Calculated properties

crystal; symmetry; theory; result
orthorhombic BaCaZnP₂; Cmc2₁, No. 36; r²SCAN and r²SCAN+rVV10; "largest linear electro-optic coefficient 3.68 pm/V; largest product of the cubed refractive index and the Pockels coefficient 94.8 pm/V; maximum n³r/ε with ε along the applied field 5.46 pm/V"
orthorhombic CsNa₃P₄O₁₂·4H₂O; Imm2, No. 44; DFT-r2SCAN; "largest linear electro-optic coefficient 1.58 pm/V; largest product of the cubed refractive index and the Pockels coefficient 5.26 pm/V; maximum n³r/ε with ε along the applied field 1.25 pm/V"
ZrWMoO8; P3m1; r²SCAN and r²SCAN+rVV10; "largest linear electro-optic coefficient 1.10 pm/V; largest product of the cubed refractive index and the Pockels coefficient 8.29 pm/V; maximum n³r/ε with ε along the applied field 0.67 pm/V"
cubic silver tetrathiophosphate; P4̄3n, No. 218; DFT-r2SCAN; "largest linear electro-optic coefficient 4.19 pm/V; largest product of the cubed refractive index and the Pockels coefficient 72.6 pm/V; maximum n³r/ε with ε along the applied field 5.45 pm/V; optical refractive index 2.587"
AlAsO4; I-4; DFT-r2SCAN; "largest linear electro-optic coefficient 1.60 pm/V; largest product of the cubed refractive index and the Pockels coefficient 5.56 pm/V; maximum n³r/ε with ε along the applied field 1.37 pm/V"
monoclinic Cu₂Ga₂Te₃S; C2, No. 5; r²SCAN and r²SCAN+rVV10; "largest linear electro-optic coefficient 6.30 pm/V; largest product of the cubed refractive index and the Pockels coefficient 216 pm/V; maximum n³r/ε with ε along the applied field 16.9 pm/V"
monoclinic BaZrGe₂O₇; C2, No. 5; DFT-r2SCAN; "largest linear electro-optic coefficient 3.09 pm/V; largest product of the cubed refractive index and the Pockels coefficient 20.1 pm/V; maximum n³r/ε with ε along the applied field 1.69 pm/V"
tetragonal AgAlGeSe₄; I4̄, No. 82; r²SCAN and r²SCAN+rVV10; "largest linear electro-optic coefficient 5.22 pm/V; largest product of the cubed refractive index and the Pockels coefficient 98.8 pm/V; maximum n³r/ε with ε along the applied field 10.6 pm/V"
Ag2ScGaSe4; I-4; r²SCAN and r²SCAN+rVV10; "largest linear electro-optic coefficient 7.29 pm/V; largest product of the cubed refractive index and the Pockels coefficient 133 pm/V; maximum n³r/ε with ε along the applied field 13.6 pm/V"
tetragonal CaCu₂F₈; I422, No. 97; DFT-r2SCAN; "largest linear electro-optic coefficient 0.84 pm/V; largest product of the cubed refractive index and the Pockels coefficient 3.70 pm/V; maximum n³r/ε with ε along the applied field 0.74 pm/V"
γ-Hf(H₂PO₄)(PO₄)·2H₂O; -; r²SCAN and r²SCAN+rVV10; "largest linear electro-optic coefficient 0.81 pm/V; largest product of the cubed refractive index and the Pockels coefficient 3.16 pm/V; maximum n³r/ε with ε along the applied field 0.46 pm/V"
triclinic BaBS₃; P1, No. 1; r²SCAN and r²SCAN+rVV10; "largest linear electro-optic coefficient 4.21 pm/V; largest product of the cubed refractive index and the Pockels coefficient 38.3 pm/V; maximum n³r/ε with ε along the applied field 3.75 pm/V"
tetragonal InGe₂NbO₈; I4̄m2, No. 119; DFT-r2SCAN; "largest linear electro-optic coefficient 4.24 pm/V; largest product of the cubed refractive index and the Pockels coefficient 42.2 pm/V; maximum n³r/ε with ε along the applied field 2.42 pm/V"
triclinic BaAg₂SiSe₃S; P1, No. 1; r²SCAN and r²SCAN+rVV10; "largest linear electro-optic coefficient 4.17 pm/V; largest product of the cubed refractive index and the Pockels coefficient 67.2 pm/V; maximum n³r/ε with ε along the applied field 5.51 pm/V"
orthorhombic YNbRh₂Bi₂; Pmn2₁, No. 31; DFT-r2SCAN; "largest linear electro-optic coefficient 1.25 pm/V; largest product of the cubed refractive index and the Pockels coefficient 106 pm/V; maximum n³r/ε with ε along the applied field 4.10 pm/V"
rhombohedral BiMgO₃; R3, No. 146; DFT-r2SCAN; "largest linear electro-optic coefficient 7.57 pm/V; largest product of the cubed refractive index and the Pockels coefficient 86.5 pm/V; maximum n³r/ε with ε along the applied field 3.65 pm/V"